First-principles data

At the HSE06 level, alpha-PrB₃O₆ (remark: 4f levels left out) shows a computed band gap of 7.33 eV. According to r²SCAN+rVV10, ordered Ba₀.₅Sr₀.₅Al (Cmcm, no. 63) (remark: elastically unstable) has a ρ_calc of 2.93 g/cm^3.